SiO2(101) surface (α-cristobalite) bearing 4.9 OH/nm² as single silanols, reaction O-Co(C5H5)* + H2O2 → O-Co(OOH)* + CpH (co-reactant's ligand exchange; following O-H* + CoCp2 → O-Co(C5H5)* + CpH; the grafted Co is bonded to one O and one OH of the surface), 1.63 nm² surface cell; RPBE//r²SCAN+rVV10 (remark: r2SCAN+rVV10 missed its lab check on barriers; a lower path may exist; a spin crossing wasn't calculated; the reference surface isn't in its lowest form; the reference surface relaxed to a lower form; the surface rearranged as it relaxed); activation energy from the adsorbed state: 1.15 eV; ΔE‡ measured from the infinitely separated reactants: 0.54 eV; barrier for the back reaction of the adsorbed products: 0.77 eV; overall reaction barrier, maximum energy rise from any state to a subsequent state, including product desorption: 1.15 eV
(2×1)-reconstructed Si(100) carrying one F on every dimer atom, etch step (*Si)SiF3 + Cl(g) → *Si• + SiClF3(g) (Cl• breaking the last Si-Si back bond; once the site has reacted with 2 F2), 1.18 nm² surface cell; r²SCAN+rVV10 (remark: this method missed its lab check on barriers; a barrierless path may exist; semilocal DFT tends to lower or remove radicals' barriers); activation energy from the adsorbed state: 0.14 eV